formula  theory  hole effective mass (harmonic mean over directions) [m_e]  measured
wurtzite aluminum antimonide  DFT-PBE  0.199  AlSb (F-43m): hole mass = 0.4 m_e